DFT results

## RuCuAl₄ (space group P3m1)
HSE03 results
calculated band gap: 0.00 eV

## thortveitite-type Sc₂Ge₂O₇
DSH results
calculated band gap: 7.74 eV

## Ba2CdB2O6 (space group C2/m)
PBEsol+D3(BJ) results
calculated band gap: 3.35 eV

## Zn₄Al (space group C2/m)
DFT (PBEsol) results
calculated band gap: 0.00 eV

## CeTeCl (space group P4/nmm)
HSE06 hybrid DFT results
calculated band gap: 0.00 eV

## BeHg₂ZnTe₄ (space group R3m)
r2SCAN+D4+SOC results
remark: doubtful: the gap is so narrow that the bands may be crossed or inverted
calculated band gap: 0.14 eV

## GaScIn₂N₄ (space group Cm)
HSE03 results
calculated band gap: 1.89 eV

## MgCd₂SeTe₂ (space group Cm)
HSE06 hybrid DFT results
calculated band gap: 1.92 eV

## CdAg2SnS4 (space group I-4)
DD-RSH-CAM+SOC results
calculated band gap: 1.82 eV

## C₃FN (space group P2₁/m)
RS-DDH results
calculated band gap: 8.23 eV

## AgAl (space group P4₂/mmc)
optPBE-vdW results
calculated band gap: 0.00 eV

## Mo₂SSe₂Te (space group P3m1)
SCAN+rVV10 results
calculated band gap: 0.00 eV